baddeleyite-type HfO₂, Mg-Ba pair (Mg_Hf–Ba_Hf) by PBE0 (remark: the host may rearrange around Ba_Hf–Mg_Hf(-2); the host may rearrange around Ba_Hf(0)) → binding energy for Ba_Hf⁰ + Mg_Hf²⁻ ⇌ (Ba_Hf-Mg_Hf)²⁻ (positive if bound) 1.85 eV